When Pb substituting for Zr in Hf3Zr2CN4 in C2/m (1 in 6) is calculated with r2SCAN+rVV10, the electronic DOS in a window of about ±0.4 eV centered on the Fermi energy is 0.258 states/eV per atom.
We ran N12 on a neutral Se vacancy (site 3 of 4) in ZrPtSe2Te2 in P3m1 (36-atom cell) and found that its electronic DOS in a window of about ±0.4 eV centered on the Fermi energy is 0.436 states/eV per atom.
When strontium incorporated on the barium sublattice in Ba2Au3SnSb4 in C222, orthorhombic (1 in every 6 substituted) is calculated with PBEsol, the electronic DOS in a window of about ±0.4 eV centered on the Fermi energy is 0.338 states/eV per atom.
When Ta6TiC7 in R-3m is calculated with rSCAN, the electronic DOS in a window of about ±0.4 eV centered on the Fermi energy is 0.295 states/eV per atom.
When iridium incorporated on the ruthenium sublattice in La5Ru2 in P-1, triclinic (1 in every 8 substituted) is calculated with BEEF-vdW, the electronic DOS in a window of about ±0.4 eV centered on the Fermi energy is 1.048 states/eV per atom.
We ran r2SCAN on neutral boron in an interstitial position in Y3AsS2 in Immm, orthorhombic (30-atom host supercell) and found that its electronic DOS in a window of about ±0.4 eV centered on the Fermi energy is 0.345 states/eV per atom.
We ran HSE12s on a neutral copper-on-germanium antisite in CuAlGe in F-43m, cubic (24-atom host supercell) and found that its electronic DOS in a window of about ±0.4 eV centered on the Fermi energy is 0.238 states/eV per atom.
When Nb2W3MoC6 in Pmm2, orthorhombic is calculated with LDA, the electronic DOS in a window of about ±0.4 eV centered on the Fermi energy is 0.454 states/eV per atom.
When PtAgCuAl3 in Pmm2, orthorhombic is calculated with PBEsol, the electronic DOS in a window of about ±0.4 eV centered on the Fermi energy is 0.396 states/eV per atom.
We ran r2SCAN on a neutral missing gallium atom in Mo6PtGa in Pm-3, cubic (32-atom host supercell) and found that its electronic DOS in a window of about ±0.4 eV centered on the Fermi energy is 0.771 states/eV per atom.
We ran LDA on a neutral missing scandium atom in Sc2Ag3 in I4/mmm, tetragonal (25-atom host supercell) and found that its electronic DOS in a window of about ±0.4 eV centered on the Fermi energy is 0.717 states/eV per atom.
When a neutral sulfur-on-tin antisite in SrSnS2F in P4/nmm, tetragonal (40-atom host supercell) is calculated with SCAN+rVV10, the electronic DOS in a window of about ±0.4 eV centered on the Fermi energy is 0.213 states/eV per atom.
When Pd3S8 in R-3, rhombohedral is calculated with GAM, the electronic DOS in a window of about ±0.4 eV centered on the Fermi energy is 0.482 states/eV per atom.
When a neutral copper self-interstitial in Sr3Rh2Cu in R-3c, rhombohedral (24-atom host supercell) is calculated with HSE12s, the electronic DOS in a window of about ±0.4 eV centered on the Fermi energy is 0.372 states/eV per atom.
When Ta4Al2CN in P-3m1, trigonal is calculated with r2SCAN-L, the electronic DOS in a window of about ±0.4 eV centered on the Fermi energy is 0.306 states/eV per atom.
When a neutral titanium self-interstitial in HfTi4N4 in I4/m, tetragonal (36-atom host supercell) is calculated with WC, the electronic DOS in a window of about ±0.4 eV centered on the Fermi energy is 0.487 states/eV per atom.